[r2SCAN] Re3W23GeAs (No. 99): mass density = 18.62 g cm⁻³, cohesive energy Ec = 7.55 eV per atom, density of states at the Fermi level = 0.532 per eV per atom
[HSE06] Nb3Mg2Tl3O14 (No. 166): calculated bandgap energy = 1.93 eV
[r2SCAN] Ca3Mg3Te2O12 (Ia-3d): V/N = 12.6 Å^3/atom
[r2SCAN+rVV10] HgCs2Se (No. 225) (remark: with spin-orbit coupling): formation energy with respect to competing phases = 55 meV per atom
[HSE06] La24V7O48B (No. 1) (remark: the magnetic order is undecided): net magnetization = 0.17 μB/atom
[r2SCAN] Al17Sc2Ca47 (No. 1): formation energy from the elements = -0.14 eV per atom
[r2SCAN+rVV10] disodium dichromate (No. 147), (11-20) slab (remark: the crystal distorts in a learned potential): ionization potential (semilocal DFT) = 7.26 eV, semilocal EA = 5.50 eV
[r2SCAN+rVV10] SnCd2GeN4 (No. 7), (110) slab (remark: may be polar): γ_surf = 1.74 J m-2
[r2SCAN] PdLi3 (No. 225): formation energy from the elements = -0.26 eV per atom
[r2SCAN] NaCrTiO4 (Pmmn): largest atom-resolved magnetic moment = 2.36 μB, μ0M = 0.00 T, FM stabilisation energy against the most favourable competing order = -15 meV per magnetic atom
[r2SCAN] Zn13Ga2O16 (R-3m): mass density = 6.70 g cm⁻³, cohesive energy Ec = 3.84 eV per atom
[r2SCAN] Sr5Pb3F (I4/mcm): shear modulus G = 22 GPa, Young modulus = 53 GPa